bare GaN(10-10), N atom (in C2H6N; bonded to 2 C, and to Ga of the surface) of the adsorbed product of the step SiMe3(NMe2) → SiMe3* + NMe2*, coverage 1.01 per nm² by r2SCAN on r2SCAN+rVV10 geometries (remark: the product may have lower forms) → N Bader charge (ground state) -1.28 e, atoms-in-molecules (AIM) charge on N with the core vacancy present and its charge counted -1.19 e, adsorbate Bader electron gain in the core-hole state (overstates charge transfer) 0.29